Calculations on an O atom (bonded to 1 In, 1 Ga and 1 Zn; to 2 In, 1 Ga and 1 Zn without the defect; 2.33 Å from the defect) at an O vacancy holding two H (charge +2; as one H on metal and a hydroxyl; the missing O was bonded to 2 In and 2 Zn; nearest metals Zn at 1.7 Å, Zn at 1.9 Å, In at 2.9 Å, In at 3.4 Å and Ga at 3.5 Å) in InGaZnO₄ quenched into the amorphous state at 270 K ps⁻¹ with r2SCAN meta-GGA (remark: such values missed their lab check; a learned potential made the glass; includes a lasting rearrangement of the glass) yield a quadrupole coupling C_Q of ¹⁷O of 3.99 MHz and a field-gradient asymmetry η of 0.52.

With r2SCAN+rVV10, we obtain for the reaction Si-O + H2 → Si-H + H-O of one molecule with one Si-O bond in amorphous-phase Si₂N₂O (at one 1.68 Å bond picked for a low product, with the attacked Si bonded to 3 O and 1 N, and the leaving O to 2 Si at an angle of 89° to the bond) (remark: not checked against measurements; a learned potential made the glass) an energy of the molecule beside the bond before it reacts (relative to the free gas and the empty glass) of 0.31 eV.

Calculations on a surface Ru atom (bonded to 9 Ru, and to Cl of the adsorbate; 1.2 Å below the adsorbate-free surface's top heavy atom; one of 2 alike) beside reacted PCl3 (split into ClP (on O and Ru) and 2 × Cl (on Ru)) on Ru(0001)-(2×2) with 0.25 ML of O in hcp sites (coverage 0.99 per nm²) with r2SCAN+rVV10 (remark: other products may be lower) yield a shortest bond length Ru-Ru of 2.57 Å, a longest bond length Ru-Ru of 2.72 Å and a bond length Ru-Cl (to the adsorbate) of 2.47 Å.

Calculations on the separation of gas-phase P(OH) into neutral P and OH fragments with ωB97M-V//ωB97X-D3(BJ) (remark: not checked against measurements) yield a bond dissociation energy at 0 K of 3.82 eV.

With ωB97M-V//PBE0-D3(BJ), we obtain for the gas-phase reaction Si(nBu)Cl3 → SiHCl3 + C4H8 (C4H8: 1-butene) (remark: not checked against measurements) an activation enthalpy at 298 K (one step) of 313.7 kJ/mol, a Gibbs energy of activation at 298 K and 1 bar (one step) of 315 kJ/mol, a Gibbs energy of activation at 500 K and 1 bar (one step) of 316 kJ/mol and a Gibbs energy of activation at 700 K and 1 bar (one step) of 316 kJ/mol.

With r2SCAN-D4//ωB97X-D3(BJ), we obtain for the gas-phase dissociative electron attachment e⁻ + In(iPr)3 → In(iPr)2⁻ + iPr (remark: not checked against measurements) a thermochemical threshold energy at 0 K of 0.56 eV.

With HSE06 hybrid DFT, we obtain for P on the Ge site (P_Ge) in zinc-blende Ge₀.₅Si₀.₅ (ordered model, charge +1) an on-site force constant of P (in any direction) of 12.6 eV/Å².

With r2SCAN meta-GGA, we obtain for Ni2ZrAl in Fm-3m (remark: not checked against measurements; the lattice has imaginary phonons at 295 K in one or more functionals) a share of the projected density of states at the Fermi level (Zr s orbitals) of 1 %, a share of the projected density of states at the Fermi level (Zr d orbitals) of 27 %, a share of the projected density of states at the Fermi level (Al s orbitals) of 1 %, a share of the projected density of states at the Fermi level (Al p orbitals) of 14 %, a share of the projected density of states at the Fermi level (Ni s orbitals) of 3 % and a share of the projected density of states at the Fermi level (Ni p orbitals) of 2 %.